DFT results

## tetragonal Ag2HgSiSe4(103) slab [No. 121], outermost layer Ag, subsurface Se, from the bulk band edges
r2SCAN+rVV10 results
valence band maximum below the vacuum level: 5.5 eV

## ZnTiN2 [Pna21], (110) surface, ending in TiN over N, from the bulk band edges
hybrid DFT (HSE06) results
valence band maximum below the vacuum level: 5.5 eV

## orthorhombic BaVO3Cl(100) slab [No. 62], outermost layer Ba, subsurface O, from the bulk band edges
DFT (r2SCAN) results
valence band maximum below the vacuum level: 5.5 eV

## monoclinic C7H14AgF3O3S4Si(10-1) slab [No. 4], outermost layer F, subsurface 2 H (out of H4F), a half-occupied layer of H2C4O2, O, H2F (out of H4F), SF, S, C and 2 H, from the bulk band edges
r2SCAN+rVV10 results
valence band maximum below the vacuum level: 5.7 eV